Calculated properties

Cl_W at the (112)[1-10] symmetric tilt grain boundary in C11b WSi2, one solute per 0.82 nm² of GB, occupying the W site that is most compressed; r2SCAN (remark: not checked against measurements; the solute relaxes over 1 Å off that site); energy of the segregated solute minus that of the solute on a substitutional site in bulk WSi2 -1.67 eV